Computed values

- orthorhombic PbSnS3 in Pnma: r2SCAN+rVV10 vibrational contribution to the free energy at 50 K 32 meV/atom, vibrational contribution to the free energy at 100 K 27 meV/atom, vibrational contribution to the free energy at 200 K 7 meV/atom, vibrational contribution to the free energy at 298 K -24 meV/atom, vibrational contribution to the free energy at 600 K -162 meV/atom, vibrational contribution to the free energy at 1000 K -404 meV/atom
- trigonal MnSn2I6 in P-31m: r2SCAN+U+rVV10 centroid of the Mn-projected phonon DOS 113 cm^-1, centroid of the Sn-projected phonon DOS 80 cm^-1, centroid of the I-projected phonon DOS 71 cm^-1